Calculated properties

HSE06 hybrid DFT predicts that W substituting for Ge (WGe) in cristobalite-like GeSe₂ (I-42d) (remark: spin-orbit coupling matters here, and is left out; less sure for a partly filled d or f shell; a charge may not be stable; the host's gap may be too narrow) has a (2+/+) charge transition level above the VBM of 0.10 eV and a (2+/+) charge transition level below the CBM of 2.37 eV.

rev-vdW-DF2//r²SCAN+rVV10 gives the reaction Zn(CH3)2(g) → ZnCH3* + CH3* (dissociative adsorption; ZnCH3 goes to the P atom and CH3 to the In atom) at two bonded surface atoms (bare In and bare P) on bare InP(110) surface (A = 1.47 nm² per surface cell) (remark: not checked against measurements) a reactant adsorption energy (negative if bound) of -0.62 eV and a reaction energy from separated reactants to product of -1.08 eV.

HSE06 ΔSCF on r²SCAN+rVV10 geometries gives a surface O atom (bonded to Hf, and to O of the adsorbate; 0.7 Å above the adsorbate-free surface's top heavy atom) beside reacted O3 (split into O2 (on Hf) and O (on Hf and O)) on bare m-HfO₂(001) surface (surface coverage 0.95 nm⁻²) (remark: its lab check passed, but had no case like this; the surface is metastable, as it has a lower form; other products may be lower; less sure, as electrons probably drifted into a level that the hole pulls down) an O 1s core-level binding energy (CLBE, from the surface's pre-adsorption vacuum level, aligned to one measured peak) of 538.53 eV and a binding energy offset of the oxygen 1s photoemission peak from the substrate's own peak of 2.49 eV.

rev-vdW-DF2 gives an adatom of Sb on free-standing monolayer 2H-WS2 a thermodynamically stable charge state with the Fermi level at mid-gap of 0.00 e.

ωB97M-V//r²SCAN+rVV10 gives the etch reaction TiO2(s) + 4 Hacac(g) → Ti(acac)4(g) + 2 H2O(g) of TiO₂ in its bulk form (I41/amd) (remark: only r2SCAN+rVV10 has a lab check's verdict) a ΔE_rxn per atom removed (overall reaction) of 0.73 eV.

transition-state theory on r²SCAN+rVV10 predicts that the reaction [C2H5O]* + RuCp2 → C5H5* + [C2H5O]Ru(C5H5) (RuCp2 = bis(cyclopentadienyl)ruthenium) at a full inhibitor layer of ethanol (bound by EtOH → C2H5O* + ½ H2; 4.7 per nm²), less one molecule per cell, on bare Cu(111) (1.48 nm² cell, gas at 10 Pa) (remark: not checked against measurements; a lower path may exist; an inhibitor lifts off the surface, over an unknown barrier; from a constrained structure, not a true saddle; the true top may be higher; with estimated vibrations) has a log10 of the net turnover frequency in s⁻¹ at 150 °C, neglecting competing reactions of -25.3, a log10 of the net turnover frequency in s⁻¹ at 250 °C, neglecting competing reactions of -20.4 and a log10 of the net turnover frequency in s⁻¹ at 350 °C, neglecting competing reactions of -17.0.

transition-state theory on optB88-vdW//r²SCAN+rVV10 gives tetraisopropoxohafnium adsorbed on a full inhibitor layer of (dimethylamino)trimethylsilane (bound by SiMe3(NMe2) → SiC5H14N* + ½ H2; 1.9 per nm²) on Ru(0001) (clean surface) (A = 1.57 nm² per cell) (remark: not checked against measurements; with estimated vibrations) a base-10 logarithm of the rate constant for desorption of the intact molecule in s⁻¹ at 150 °C of 12.0.

RPBE//r²SCAN+rVV10 gives the etch step (*Si)SiF3 + H(g) → *Si• + SiHF3(g) (H• breaking the last Si-Si back bond; once the site has reacted with 2 F2) on Si(100)-(2×1) surface with every surface dimer terminated by one F per atom (surface area of 1.18 nm² per cell) (remark: not checked against measurements) a reactant adsorption energy before reaction (negative means binding) of 0.05 eV, a reaction energy from the separated reactants to the separated products of -2.62 eV, an energy of the adsorbed product state with respect to the separated reactants of -2.36 eV and a desorption energy of the volatile product of -0.26 eV.

harmonic transition-state theory on rev-vdW-DF2 gives surface decomposition of CH₃NCCH₂* to CH₃NCCH* + H* on the Al termination of RuAl(100) (remark: this method missed its lab check on barriers) a log10(k_1/s⁻¹), forward step, T = 200 °C of -0.8, a log10(k_1/s⁻¹), forward step, T = 300 °C of 1.7, a log10(k_1/s⁻¹), forward step, T = 400 °C of 3.5, a log₁₀(k_−1/s⁻¹), reverse step, per site with θ = 1 for each reacting adsorbate, T = 300 °C of 6.0 and a log10 of the fraction of gas-phase collisions with the surface that lead to reaction at 300 °C of 0.0.

r²SCAN ΔSCF on r²SCAN+rVV10 geometries gives an O atom (bonded to O and Si of the surface) of adsorbed atomic O on alpha-quartz SiO₂(0001) bearing 9.7 geminal silanol groups per square nanometer (surface coverage 0.70 nm⁻²) (remark: not checked against measurements; at best metastable, as a reacted form is lower; a bond of the surface opens; less sure, as electrons probably drifted into a level that the hole pulls down) an O 1s binding energy shift relative to O bonded to 2 H in gas-phase H₂O of -0.94 eV and a final-state contribution to the O 1s core-level shift relative to O bonded to 2 H in gas-phase H₂O of -3.00 eV.

r²SCAN with spin–orbit coupling + Boltzmann transport with a constant mean free path gives rhombohedral Ca₂Pd₃Ge (R-3m) (relaxed using the r2SCAN functional) (remark: the same calculation in r2SCAN missed its lab check; a component's sign depends on the scattering that is assumed) an ordinary R_H at 295 K (H ∥ a, low-field limit, negative if electron-like) of -4.00 ×10⁻¹⁰ m³/C, a weak-field ordinary Hall constant at 295 K for a c-axis field (positive if hole-like) of -0.410 ×10⁻¹⁰ m³/C and an ordinary ⟨R_H⟩ (295 K, B → 0, orientation average) of -2.80 ×10⁻¹⁰ m³/C.

ωB97X-D3(BJ) predicts that the ligand redistribution SiH(CH₃)₃(g) + Zn(C₂H₅)₂(g) → Si(CH₂CH₃)(CH₃)₃(g) + ZnH(C₂H₅)(g) has an internuclear separation of the reacting Si–H bond in the first reactant of 1.49 angstrom, a Mayer bond order (MBO) of the reactive Si–H bond in the first reactant of 0.94, a net charge on the Si atom in reactant 1 by Hirshfeld partitioning of 0.36 e, a second reactant's reacting Zn–C bond length of 1.96 angstrom, a Zn–C Mayer bond order in the second reactant (reacting bond) of 0.97 and a Hirshfeld charge of the zinc atom in the second reactant of 0.48 e.

r²SCAN+rVV10 on rescaled r²SCAN geometries predicts that interstitial Cl in TiN (Fm-3m) (Cl takes a site of N and pushes that atom out, under 1 bar of Cl2, if no compound forms) (remark: not checked against measurements; the small cell strains the interstitial, raising its energy) has a common logarithm of the equilibrium Cl-to-host atom ratio in solid solution at 100 °C of -118.0, a common logarithm of the equilibrium Cl-to-host atom ratio in solid solution at 400 °C of -67.2 and a common logarithm of the equilibrium Cl-to-host atom ratio in solid solution at 800 °C of -43.6.

r2SCAN meta-GGA predicts that an unsupported (001) film with a thickness of 0.84 nm, made of orthorhombic NiSi (Pnma) (conduction along [100] at 300 K, slab of 12 atomic layers cleaved to leave Si 0.59 Å above the underlying Ni plane on each face, ordered array of 5.9 N adatoms per nm² on the upper face) (remark: not checked against measurements) has a width-normalised Sharvin conductance G_Sh/W of 4.79 G₀/nm, a Sharvin conductance per unit cross section G_Sh/A of 0.445 ×10¹⁵ S/m², a ballistic G/A as a fraction of the bulk value of 0.687 and a conductivity ratio σ/σ_bulk assuming equal, constant relaxation times of 0.325.

rev-vdW-DF2 gives the surface reaction SiHBr_ads → SiH_ads + Br_ads on single-crystal Mo(321) (remark: not checked against measurements) an energy of reaction with all species adsorbed separately of -1.20 eV.

LAK on r²SCAN geometries gives a Zn atom (bonded to 4 O; 3.97 Å from the defect) at an O vacancy holding one H (charge -1; as H on metal; the missing O was bonded to 1 In and 3 Zn; nearest metals Zn at 1.6 Å, Zn at 1.8 Å, In at 2.0 Å, Zn at 2.1 Å and Zn at 3.5 Å) in amorphous In-Ga-Zn oxide (In:Ga:Zn = 1:1:4) (remark: such values missed their lab check; a learned potential made the glass; it may ionize in a larger cell; metals trap two of the electrons, and in HSE06 such forms are almost never as stable as charge +1) a ⁶⁷Zn quadrupole coupling constant (C_Q) of 30.0 MHz.